1. perovskite BaTiO3 with 7 Sn for Ti in 8 formula units, one quasi-random cell, stress-free: GGA-PBEsol (remark: not checked against measurements) formation energy relative to 0.125 perovskite BaTiO3 + 0.875 perovskite BaSnO3 -0.7 meV per formula unit